Simulation summary

With r2SCAN, we obtain for a Zn atom (with a share of the trapped electrons; neighbours O at 1.90, 1.94 and 1.99 Å; nearest metal In at 2.54 Å; 2.31 Å from the defect) at interstitial H (charge -1; as a hydroxyl; nearest metals Zn at 2.3 Å, Zn at 2.5 Å, In at 2.6 Å, In at 2.6 Å and In at 2.8 Å) in amorphous ternary oxide containing indium and zinc in a mole ratio of 1 to 2 (remark: not checked against measurements; a learned potential made the glass; it may ionize in a larger cell; metals trap two of the electrons, and in HSE06 such forms are almost never as stable as charge +1; includes a lasting rearrangement of the glass; without the cell's charged background, about 0.2 eV higher per unit of positive charge; with the core hole its sign may differ) a ΔE_B(Zn 1s, initial state) with respect to the pristine-film Zn average of 0.34 eV and an initial-state ΔBE(Zn 1s) vs. the same atom without the defect of 0.66 eV. With r²SCAN+rVV10, we obtain for the band of the antisymmetric C-H stretch of CH2 bonded to two C (mixed with the antisymmetric C-H stretch of CH2 bonded to C and Si; one mode per cell) at the reacting site before the step O-H* + O-Si(nPr)Cl2* → (O)2Si(nPr)Cl* + HCl (earlier: Si(nPr)Cl3 binds at O-H and loses Cl as HCl) on amorphous SiO2 with 4.1 OH per nm² (1.5 nm² cell) (remark: such values missed their lab check in r2SCAN+rVV10; one small patch, and a learned potential made the glass) a harmonic frequency ω of 3062 cm^-1, a ν_anh (Morse estimate) of 2932 cm^-1 and a harmonic frequency ω of the deuterated analog (D for H) of 2267 cm^-1. With HSE06-D3//r²SCAN+rVV10, we obtain for Si2Cl6 adsorbed on Si0.5Ge0.5(100) with OH on the Si and H on the Ge of each dimer, on alternate sides of the row (coverage 0.82 per nm², intact) (remark: not checked against measurements; one random arrangement of the alloy) an energy of adsorption, negative when adsorption is favorable of -0.76 eV. With r²SCAN+rVV10, we obtain for the reaction La-O + HCl → La-Cl + H-O of one molecule with one La-O bond in La2Si2O7 in the amorphous state (at one 2.16 Å bond picked for a low product, with the attacked La bonded to 6 O, and the leaving O to 3 La at angles of 127° and 138° to the bond) (remark: a learned potential made the glass; other bonds change too; the molecule falls apart with no barrier; the attacked bond doesn't fully break) a zero-point energy correction to the reaction energy (relative to the free gas and the empty glass) of 0.15 eV. Calculations on (001)-oriented polar orthorhombic Hf0.5Zr0.5O2 (space group Pca2_1) between short-circuited (110)-oriented molybdenum electrodes (8 cation planes thick, ordered alloy, bcc Mo strained to fit the film, abrupt single-domain model, polarization counted from cubic fluorite, with W in place of the metal of the electrode's first plane at its top interface, at the bottom electrode) with PBEsol on r²SCAN+rVV10 geometries (remark: the same calculation in r2SCAN+rVV10 missed its lab check; includes any change in the interface's bonding) yield a change in electron Schottky barrier height on polarization reversal (P away from minus toward the electrode) of -0.04 eV. With RPBE//r²SCAN+rVV10, we obtain for the reaction HCl(g) → Cl(surface) + 1/2 H2(g) on initially bare Rh(100), after adsorbing 0.9 Cl per nm² (1.15 nm² cell) (remark: r2SCAN+rVV10 missed its lab check) a mean reaction energy between zero coverage and this coverage of -0.94 eV. Calculations on C on Si's site near the interface of SiO2 on the polar faces of 4H-SiC (model 3) (3.2 Å into the 4H-SiC from interface 1, the Si face, (0001), of 4H-SiC against SiO2, at a site bonded to 4 C) with HISS (remark: one site in one model; the same calculation in HSE06 missed its lab check) yield a defect effective U parameter centered on charge state 0 of 2.95 eV. With r²SCAN ΔSCF on r²SCAN+rVV10 geometries, we obtain for a C atom (bonded to 3 H and Si; C-Si 1.85 Å) of intact adsorbed SiMe2(NMe2)2 on bare β-Ga2O3(010) (coverage 0.73 per nm²) (remark: not checked against measurements; the surface is metastable, as it has a lower form; at best metastable, as a reacted form is lower) a C 1s XPS chemical shift vs. C bonded to 3 H and one Si in gas-phase BDMADMS of 0.90 eV, an initial-state C 1s binding-energy shift vs. C bound to 3 H and Si in gas-phase bis(dimethylamino)dimethylsilane of 1.87 eV and a final-state term of the C 1s CLS vs C bonded to 3 H and Si in SiMe2(NMe2)2(g) of -0.97 eV. With ωB97M-V/C-PCM//B3LYP-D4, we obtain for the aqueous cleavage of the Si-O bond of SiF3-OAl(OH)2(H2O) (a cluster model of a silicate of Al) by F⁻ (3 further explicit waters, etchant at 1 mol/L, associative path) (remark: this method missed its lab check; the change with temperature is unreliable; the metal has fewer neighbors than in many solids, so may react far more easily than its film; the metal may hold too few waters; forms with a further bridge, which can be much lower, were left out) a log₁₀(k_TST/s⁻¹) per bond (80 °C, [etchant] = 1 M) of 8.2. With HSE06-D3(BJ)//r²SCAN+rVV10, we obtain for the reaction N-SiMe(NMe2)2* + NH3 → N-SiMe(NH2)(NMe2)* + HNMe2 (co-reactant's ligand exchange; following N-H* + SiMe(NMe2)3 → N-SiMe(NMe2)2* + HNMe2; the grafted Si is bonded to one NH of the surface) on β-Si3N4(0001) with 6.0 NH2 and 6.0 NH per nm² (1.50 nm² cell) (remark: not checked against measurements) an adsorption energy prior to reaction (negative values indicate binding) of -0.39 eV, a reaction energy with reactants and products at infinite separation of 0.02 eV, a reaction energy ΔE_r before product desorption, referenced to the separated reactants of -0.35 eV and a gaseous product desorption energy of 0.37 eV. With ωB97M-V/C-PCM//B3LYP-D4, we obtain for the HF + Ge(OH)(GeH3)2(OGeH3) reaction yielding GeH3(OH) + GeF(OH)(GeH3)2 in water (undissociated molecules at 1 mol/L in pure water, no explicit solvent) (remark: checked against only a few measurements) a Gibbs free energy change for the reaction at 25 °C of -32.2 kJ/mol. Calculations on an O atom (bonded to 2 In, 1 Ga and 1 Zn; 3.77 Å from the defect) at interstitial H (charge -1; as H on metal; nearest metals Ga at 1.7 Å, In at 2.2 Å, Ga at 2.8 Å, Zn at 2.9 Å and In at 3.0 Å) in amorphous In-Ga-Zn oxide (In:Ga:Zn = 2:3:1) with LAK on r²SCAN geometries (remark: such values missed their lab check; a learned potential made the glass; usually not the lowest form at this charge; includes a lasting rearrangement of the glass) yield an oxygen-17 quadrupolar coupling C_Q of -2.33 MHz. With r²SCAN+rVV10, we obtain for the band of the bend of CH bonded to two C and O (the higher in wavenumber of 2 such; one mode per cell) at the reacting site after the step AlMe2(OiPr) → AlMe(OiPr)* + Me* on Mo(110) with no preadsorbed species (1.1 nm² cell) (remark: not checked against measurements; the product may have lower forms) an out-of-plane IR intensity per cell of 5.0 km/mol. With r²SCAN+rVV10, we obtain for a free-standing (111) film of 6 cation layers cut from polar orthorhombic (Pca21) HfO2 (polar axis c, with 1 × (OH⁻ added on the positive face and H⁺ added on the negative face) per 45 Å² cell) (remark: not checked against measurements) a relaxation of the metal-layer spacing d_1,2 compared with the bulk crystal (first layer on the positive side of the polarization) of 0.4 %, a relaxation of the metal-layer spacing d_2,3 compared with the bulk crystal (first layer on the positive side of the polarization) of -0.2 %, a relaxation of the metal-layer spacing d_3,4 compared with the bulk crystal (first layer on the positive side of the polarization) of 0.0 %, a relaxation of the metal-layer spacing d_4,5 compared with the bulk crystal (first layer on the positive side of the polarization) of 0.2 % and a relaxation of the metal-layer spacing d_5,6 compared with the bulk crystal (first layer on the positive side of the polarization) of -0.4 %. Calculations on the B_i-C_i defect pair in Ru (space group P63/mmc, no. 194) (96-site supercell, 2.74 Å apart, sharing 2 host neighbours, B beside 6 Ru, C beside 6 Ru) with r2SCAN yield a V_rel(pair) − ΣV_rel(isolated defects) of -0.1 Å³, a largest displacement among the host lattice atoms of 0.17 Å, a Bader charge on B of -0.02 e, a minimum B-Ru distance of 2.01 Å, a Bader charge on C of -0.82 e and a minimum C-Ru distance of 1.98 Å. With PBEsol on HSE06 geometries, we obtain for a complex of a magnesium substitutional on gallium and an arsenic substitutional on nitrogen in GaN (charge 0, spin 1/2, about C3v symmetry) a total spin population on the As atoms of 0.43 electrons, a total spin population on the Ga atoms of 0.08 electrons, a total spin population on the Mg atoms of 0.05 electrons and a total spin population on the N atoms of 0.45 electrons. With HSE06 on r²SCAN+rVV10 geometries, we obtain for a t-Hf0.5Zr0.5O2 (001) slab in vacuum (P42/nmc, 8 cation layers) (indexed on a 3.6 × 3.6 × 5.2 Å cell, Hf and Zr in alternate planes, with 2 H2O taken up on each face per 26 Å² cell) (remark: not checked against measurements; it may have no barrier to the lower form; sensitive to the arrangement of H; only metastable) a magnitude of the vacuum-level offset between the two faces of 0.86 eV and an ionization potential change ΔI compared with the bare slab (bulk valence band top to vacuum level, both faces averaged) of -2.48 eV. With BEEF-vdW on rev-vdW-DF2 geometries, we obtain for an ordered monolayer of the aminosilane C12H29NSi (O-H* + R-SiMe2(NMe2) → O-SiMe2R* + HNMe2, R = octyl) on hydroxylated α-Al2O3(1-102) with 4.1 terminal and 4.1 bridging OH per nm² (2.74 molecules per nm², 2 per cell) (remark: not checked against measurements) a ΔE_rxn per molecule (vs uncoated surface + gas, negative if favourable) of -1.15 eV. Calculations on the 18 In atoms in amorphous ternary oxide containing indium and zinc in a mole ratio of 1 to 3 (defect-free, quenched sample 5) with r2SCAN (remark: such values missed their lab check, which had only other elements; a learned potential made the glass) yield an all-site mean magnitude of C_Q (e²qQ/h) for ¹¹⁵In of 199 MHz, a magnitude of the ¹¹⁵In quadrupole coupling constant C_Q averaged over the 7 atoms with 5 O nearest neighbors of 201 MHz and a magnitude of the ¹¹⁵In quadrupole coupling constant C_Q averaged over the 9 atoms with 6 O nearest neighbors of 187 MHz. With HSE06 on r²SCAN geometries, we obtain for an O atom (bonded to 2 Ga and 1 Zn at 1.81 to 1.98 Å) in amorphous ternary oxide containing gallium and zinc in a mole ratio of 5 to 1 (defect-free, quenched sample 6) (remark: such values missed their lab check; a learned potential made the glass) an oxygen-17 quadrupolar coupling C_Q of 4.88 MHz. Calculations on the iron interstitial in cubic diamond (C) (charge +2, no free-carrier scattering, 1e20 defects/cm³) with r²SCAN + T-matrix and Boltzmann transport (remark: this method missed its lab check on dopants that give free carriers) yield an average phonon-defect scattering rate at 4 THz due to force-constant changes only of 6.7 ns⁻¹, an average phonon-defect scattering rate at 6 THz due to force-constant changes only of 74 ns⁻¹, an average phonon-defect scattering rate at 8 THz due to force-constant changes only of 550 ns⁻¹, an average phonon-defect scattering rate at 12 THz due to force-constant changes only of 230 ns⁻¹, an average phonon-defect scattering rate at 16 THz due to force-constant changes only of 220 ns⁻¹ and an average phonon-defect scattering rate at 24 THz due to force-constant changes only of 190 ns⁻¹. Calculations on Hf on Mo's site in amorphous MoN (mean over sites) with RPBE on r²SCAN geometries (remark: not checked against measurements; a learned potential made the glass; some hops differ from the host atom's; sites were chosen for an easy hop of the host's atom) yield an E_bind to an adjacent Mo vacancy (> 0 for attraction) of 0.26 eV and a vacancy-hop activation energy relative to Mo self-diffusion (migration barrier difference minus binding energy) of -0.75 eV. With r²SCAN ΔSCF on r²SCAN+rVV10 geometries, we obtain for a C atom (in C2H5Ga; bonded to 3 H and C) of the adsorbed product of the step O-H* + O-GaEt2* → (O)2GaEt* + C2H6 (earlier: GaEt3 binds at O-H and loses Et as C2H6) on a-InGaZnO4 (6.9 OH/nm²) (coverage 0.86 per nm²) (remark: its lab check passed, but had no case like this; one small patch, and a learned potential made the glass; the surface is metastable, as it has a lower form; the product may have lower forms) an E_B(C 1s) (adsorbate-free surface E_vac = 0, calibrated to one experimental line) of 289.31 eV. Calculations on the ligand transfer F* + AlCl(CH3)2 → Cl* + AlF(CH3)2, which hands Cl to a top Sc atom (originally bonded to 5 F) on fivefold site of ScF3(100) (1.62 nm² cell) with r²SCAN+rVV10 (remark: not checked against measurements) yield a most strongly bound state energy found, relative to the isolated reactants of -2.79 eV and a reaction energy from the most strongly bound state found to the separated products of 2.61 eV. With HSE06 on r²SCAN geometries, we obtain for an In atom (bonded to 6 O at 2.07 to 2.47 Å) in amorphous ternary oxide containing indium and gallium in a mole ratio of 2 to 1 (defect-free, quenched sample 7) (remark: such values missed their lab check, which had only other elements; a learned potential made the glass; the sign means little, as η is near 1) an indium-115 quadrupolar coupling C_Q of 260 MHz. Calculations on amorphous-phase Ti54Al36N10 (melt-quenched) with LDA on PBEsol geometries (remark: a learned potential made the glass) yield a Fermi-level density of states of 0.85 states/(eV atom). With HSE06, we obtain for a V_O defect in the vicinity of the interface between Al2O3 and the As-terminated (001) surface of GaAs (2.5 Å into the amorphous Al2O3 from interface 1, the upper As-terminated (001) face of GaAs against Al2O3, at a site bonded to 3 Al) (remark: one site in one model; one charge is only metastable; a lower structure may be missing; this method missed its lab check; includes rebonding) a defect transition level above the valence band of GaAs for charge +2 → +1, without lattice relaxation after the transition of 1.17 eV, a structural relaxation energy after vertical charging, q = +2 to q = +1 of 1.48 eV and a mass-weighted displacement ΔQ between charge states +2 and +1 of 6.8 amu^½ Å. Calculations on the reaction SiCl3CH3* → SiCl2CH3* + Cl* on Co(0001) with rev-vdW-DF2 (remark: further bonds break past the saddle) yield a Si-Cl bond length in the transition state (breaking bond) of 2.19 Å, an absolute value of the transition-state imaginary frequency, frozen slab of 105 cm^-1, a net Bader charge on the adsorbate in the activated complex of -0.21 e and a ZPE correction to the forward barrier of -0.03 eV. With r2SCAN, we obtain for a complex of the nitrogen interstitial and antisite silicon on the carbon sublattice in 4H-SiC (in its lowest form at each charge) (remark: the pair may not be bound; not checked against measurements) a P_min (q = -1, E_F at VBM), lowest principal value of the elastic dipole tensor P_ij (P > 0 for expansion) of 29.8 eV, an intermediate principal value of the force dipole tensor (elastic dipole, positive for dilation of the crystal) in the -1 charge state, E_F at the valence band top of 33.2 eV and a highest principal component of the elastic dipole tensor, P_max (charge state -1, Fermi level at the valence band maximum, positive for expansion of the host) of 48.5 eV. Calculations on a B atom (in B2H6; bonded to 3 H, and to O of the surface) of reacted B2H6 (rearranged) on hydroxyl-terminated wurtzite ZnO(0001) with bridging OH at a surface density of 5.6 nm⁻² (coverage 0.92 per nm²) with PBEsol ΔSCF on r²SCAN+rVV10 geometries (remark: its lab check passed, but had no case like this; the slab has an unscreened polarization field; the slab's own field lowers the top's lines by roughly 0.2 eV against the substrate's; other products may be lower) yield an E_B(B 1s) (adsorbate-free surface E_vac = 0, calibrated to one experimental line) of 193.68 eV. Calculations on In–P bond oxidation in In(OH)2(H2O)-PH2 (InP cluster model) by aqueous H2O2 (2 further explicit waters, etchant at 1 mol/L, an alternative to the lowest path found, multistep oxidation) with LC-ωPBE-D3(BJ)/SMD//B3LYP-D4 (remark: this method missed its lab check; the metal has fewer neighbors than in many solids, so may react far more easily than its film; the metal may hold too few waters; ωB97M-V's barriers on metals are below measured ones) yield an activation free energy at 25 °C (largest rise from the reactants or any earlier minimum) of 161.4 kJ/mol. Calculations on the reaction In(CH3)2* → InCH3* + CH3* (decomposition of an adsorbed fragment; the group's CH3 moves to a surface Al atom that is three or more bonds from its site, and its In atom bonds to a surface N atom that is two bonds from its site) at two bonded surface atoms (Al-H and N-In(CH3)2) on AlN(10-10), otherwise clean (1.23 nm² cell) with rev-vdW-DF2//r²SCAN+rVV10 (remark: not checked against measurements) yield an energy change of the reaction of -0.28 eV and a reaction energy (to the product, at the best site found) of -0.41 eV.